DFT results

aqueous Si(OH)2F-OSiH3 + HF + H3O⁺ reaction (Si–O cleavage, SiO2 cluster model), 3 more waters included explicitly, 1 mol dm⁻³ etchant with its components already associated, proceeds associatively by r²SCAN-D4/SMD//B3LYP-D4 (remark: this method missed its lab check) -> Gibbs free energy barrier at 25 °C (largest rise from the reactants or any preceding minimum) 53.2 kJ/mol, decadic logarithm of the Eyring–Polanyi rate per bond in s⁻¹ at 25 °C with the pre-formed etchant complex at 1 mol dm⁻³ 3.5
amorphous-phase Si4O5N2, one Cl2 molecule, lowest-energy interstitial site of one cell, centre 2.89 Å from the nearest pristine host atom, shortest contact with the host Cl···O 3.02 Å, static configuration by r²SCAN+rVV10 (remark: a learned potential made the glass; for the intact gas, which may also react with the glass) -> net Bader charge on the molecule 0.01 e, molecular bond length 1.981 Å, greatest distance moved by any atom of the glass 0.09 Å, strain energy E_strain of the host glass 0.03 eV
gas-phase dissociative ionization e⁻ + GeMe2Et → GeMe2 + C2H5⁺ + 2 e⁻ by PBE0-D3(BJ)//ωB97X-D3(BJ) (remark: not checked against measurements; a structure keeps a stray imaginary mode) -> thermodynamic threshold energy at 0 K 10.10 eV
octafluorocyclobutane adsorbed on fluorinated monoclinic HfO2(-111), with 18.3 F per nm², coverage 0.76 per nm², intact by ωB97M-V//r²SCAN+rVV10 (remark: not checked against measurements; the surface is metastable, as it has a lower form) -> binding energy to the surface (negative if bound) -0.50 eV
Mo (Im-3m), substitutional Al-Al pair on Mo sites, 108-atom host supercell by DFT-r2SCAN (remark: this method missed its lab check on indium's pairs in Cu and Ag; may not be converged with the k-mesh) -> binding energy of the lowest-energy configuration found (positive = attractive) 0.028 eV
trimethylsilylated α-cristobalite SiO2(101) with 2.4 OSiMe3 and 2.4 OH per nm², etch step (*O)Si(CH3)3 + HCl(g) → *OH + SiCl(CH3)3(g) (HCl breaking the last Si-O back bond), 1.63 nm² surface cell by r²SCAN+rVV10 -> new oxygen–hydrogen bond length in the product 0.96 Å
reaction Co(CH3CH(CH3)NCHCNCH(CH3)CH3)(iPr-dad)* → Co(iPr-dad)* + CH3CH(CH3)NCHCNCH(CH3)CH3* on Si-terminated CoSi2(111), iPr-dad: 1,4-diisopropyl-1,4-diazabutadiene by rev-vdW-DF2 (remark: the barrier may be too low, as DFT didn't follow the whole path; the barrier may be far too high, as the path may not begin at the reactant's lowest pose; DFT didn't follow the whole path) -> r(Co···C) of the scissile bond in the transition structure 2.57 Å, magnitude of the TS imaginary frequency with the slab atoms held fixed 67 cm⁻¹, net atomic Bader charges summed over the adsorbate in the transition state -2.66 e, ZPE correction to the forward barrier -0.04 eV
Ca6Ag16N (Im-3m), DFT-r2SCAN optimised crystal structure by r²SCAN+SOC -> ρλ at constant λ 26.9 ×10⁻¹⁶ Ω m²